First-principles data

Q: What does PBEsol ΔSCF on r2SCAN geometries give for a substitutional gold impurity at the aluminum site (AuAl) in α-Al₂O₃ (charge -2, atom: Al with 6 O at 1.87 to 1.96 Å, 3.2 Å from the defect) (remark: such values missed their lab check, which had only other elements)?
A: The Al 2p core-level shift relative to the perfect crystal is -1.20 eV.